First-principles data

Formula  System  Theory  Remark  Result
amorphous In-Zn oxide (In:Zn = 1:2)  O atom (bonded to 1 In and 3 Zn; 2.99 Å from the defect) at an O vacancy (charge 0; the missing O was bonded to 4 Zn; nearest metals Zn at 1.4 Å, Zn at 1.6 Å, Zn at 1.7 Å, Zn at 2.3 Å and Zn at 3.1 Å)  LAK on r²SCAN geometries  such values missed their lab check; a learned potential made the glass  ¹⁷O NMR quadrupolar coupling parameter C_Q 2.00 MHz
amorphous In-Ga-Zn oxide (In:Ga:Zn = 2:1:1)  O atom (bonded to 2 In and 1 Zn; to 3 In and 1 Zn without the defect; 2.10 Å from the defect) at interstitial H (charge -1; as a hydroxyl; nearest metals Zn at 2.6 Å, In at 2.7 Å, In at 3.0 Å, In at 3.1 Å and In at 3.1 Å)  LAK on r²SCAN geometries  such values missed their lab check; a learned potential made the glass; metals trap two of the electrons, and in HSE06 such forms are almost never as stable as charge +1; includes a lasting rearrangement of the glass  ¹⁷O NMR quadrupolar coupling parameter C_Q 2.68 MHz
a-InGaO (In:Ga = 1:1)  O atom (bonded to 3 Ga; 3.19 Å from the defect) at interstitial H (charge +1; as a hydroxyl; nearest metals Ga at 2.4 Å, Ga at 2.5 Å, Ga at 2.5 Å, Ga at 2.6 Å and In at 3.2 Å)  r²SCAN  such values missed their lab check; a learned potential made the glass  ¹⁷O NMR quadrupolar coupling parameter C_Q 4.89 MHz; quadrupolar asymmetry parameter ηQ 0.43
amorphous In-Zn oxide (In:Zn = 5:1)  O atom (bonded to 4 In; 3.40 Å from the defect) at an O vacancy with one H 4.1 Å away (charge +1; as H on metal; the missing O was bonded to 4 In; the metals nearest to the vacant site are In at 2.2 Å, In at 2.3 Å, In at 2.5 Å, In at 2.7 Å and Zn at 2.9 Å)  HSE06 on r²SCAN geometries  such values missed their lab check; a learned potential made the glass; the sign means little, as η is near 1  ¹⁷O NMR quadrupolar coupling parameter C_Q -3.05 MHz
a-GaZnO (Ga:Zn = 1:2)  O atom (bonded to 1 Ga and 3 Zn at 1.86 to 2.12 Å), defect-free, quenched sample 3  r²SCAN  such values missed their lab check; a learned potential made the glass  ¹⁷O NMR quadrupolar coupling parameter C_Q 2.96 MHz; quadrupolar asymmetry parameter ηQ 0.74
amorphous oxide with a metal composition of In:Ga:Zn = 1:3:6  O atom (bonded to 2 Ga and 1 Zn; 3.67 Å from the defect) at interstitial H (charge -1; as a hydroxyl; nearest metals Zn at 2.3 Å, Zn at 2.4 Å, Ga at 2.6 Å, Zn at 2.6 Å and In at 3.0 Å)  HSE06 on r²SCAN geometries  such values missed their lab check; a learned potential made the glass; metals trap two of the electrons, and in HSE06 such forms are almost never as stable as charge +1; includes a lasting rearrangement of the glass  ¹⁷O NMR quadrupolar coupling parameter C_Q 5.41 MHz
amorphous In-Ga-Zn oxide (In:Ga:Zn = 2:1:2)  O atom (bonded to 1 Ga and 2 Zn at 1.83 to 2.00 Å), defect-free, quenched sample 5  HSE06 on r²SCAN geometries  such values missed their lab check; a learned potential made the glass  ¹⁷O NMR quadrupolar coupling parameter C_Q 2.30 MHz
amorphous oxide with a metal composition of In:Ga:Zn = 5:1:3  O atom (bonded to 4 In; 2.95 Å from the defect) at an O vacancy (charge 0; the missing O was bonded to 4 In; nearest metals In at 1.8 Å, In at 1.9 Å, In at 1.9 Å, In at 3.6 Å and In at 3.7 Å)  r²SCAN  such values missed their lab check; a learned potential made the glass  ¹⁷O NMR quadrupolar coupling parameter C_Q 3.34 MHz; quadrupolar asymmetry parameter ηQ 0.29
a-GaZnO (Ga:Zn = 2:1)  O atom (bonded to 2 Ga and 1 Zn at 1.81 to 2.02 Å), defect-free, quenched sample 3  HSE06 on r²SCAN geometries  such values missed their lab check; a learned potential made the glass  ¹⁷O NMR quadrupolar coupling parameter C_Q 5.35 MHz
amorphous In-Ga-Zn oxide (In:Ga:Zn = 4:1:1)  O atom (bonded to 1 In and 3 Zn; 3.80 Å from the defect) at interstitial H (charge -1; as a hydroxyl; nearest metals Zn at 2.5 Å, In at 2.5 Å, In at 2.7 Å, In at 2.8 Å and In at 3.0 Å)  HSE06 on r²SCAN geometries  such values missed their lab check; a learned potential made the glass; metals trap two of the electrons, and in HSE06 such forms are almost never as stable as charge +1; includes a lasting rearrangement of the glass  ¹⁷O NMR quadrupolar coupling parameter C_Q -2.31 MHz
a-InZnO (In:Zn = 1:5)  O atom (bonded to 4 Zn; 3.62 Å from the defect) at interstitial H (charge -1; as H on metal; nearest metals Zn at 1.7 Å, In at 1.9 Å, In at 2.8 Å, Zn at 2.8 Å and Zn at 2.9 Å)  LAK on r²SCAN geometries  such values missed their lab check; a learned potential made the glass; usually not the lowest form at this charge; the sign means little, as η is near 1  ¹⁷O NMR quadrupolar coupling parameter C_Q -0.63 MHz
a-InGaO (In:Ga = 2:1)  O atom (bonded to 3 In and 1 Ga; 2.58 Å from the defect) at an O vacancy holding one H (charge +1; as H on metal; the missing O was bonded to 2 In and 1 Ga; nearest metals Ga at 1.9 Å, In at 2.1 Å, In at 2.4 Å, Ga at 3.0 Å and In at 3.1 Å)  LAK on r²SCAN geometries  such values missed their lab check; a learned potential made the glass  ¹⁷O NMR quadrupolar coupling parameter C_Q 1.62 MHz
a-InGaO (In:Ga = 1:5)  O atom (bonded to 3 Ga; 2.77 Å from the defect) at interstitial H (charge -1; as H on metal; nearest metals Ga at 1.6 Å, In at 2.3 Å, Ga at 3.0 Å, In at 3.1 Å and Ga at 3.2 Å)  r²SCAN  such values missed their lab check; a learned potential made the glass; usually not the lowest form at this charge  ¹⁷O NMR quadrupolar coupling parameter C_Q 3.60 MHz; quadrupolar asymmetry parameter ηQ 0.27
amorphous oxide with a metal composition of In:Ga:Zn = 1:4:1  O atom (bonded to 2 Ga and 1 Zn; 3.90 Å from the defect) at interstitial H (charge -1; as a hydroxyl; nearest metals Ga at 2.3 Å, Ga at 2.4 Å, Ga at 2.6 Å, Ga at 2.7 Å and Ga at 2.8 Å)  LAK on r²SCAN geometries  such values missed their lab check; a learned potential made the glass; metals trap two of the electrons, and in HSE06 such forms are almost never as stable as charge +1; includes a lasting rearrangement of the glass  ¹⁷O NMR quadrupolar coupling parameter C_Q 5.27 MHz
a-InZnO (In:Zn = 2:1)  O atom (bonded to 3 In and 1 Zn; 2.97 Å from the defect) at interstitial H (charge -1; as a hydroxyl; nearest metals Zn at 2.4 Å, Zn at 2.6 Å, In at 2.7 Å, In at 2.8 Å and In at 2.8 Å)  r²SCAN  such values missed their lab check; a learned potential made the glass; it may ionize in a larger cell; metals trap two of the electrons, and in HSE06 such forms are almost never as stable as charge +1  ¹⁷O NMR quadrupolar coupling parameter C_Q 2.65 MHz; quadrupolar asymmetry parameter ηQ 0.65
amorphous oxide with a metal composition of In:Ga:Zn = 1:1:4  O atom (bonded to 1 In and 3 Zn; to 1 In and 2 Zn without the defect; 3.99 Å from the defect) at interstitial H (charge +1; as a hydroxyl; nearest metals Zn at 2.4 Å, Zn at 2.5 Å, Zn at 2.5 Å, Zn at 2.7 Å and In at 3.2 Å)  LAK on r²SCAN geometries  such values missed their lab check; a learned potential made the glass  ¹⁷O NMR quadrupolar coupling parameter C_Q 1.46 MHz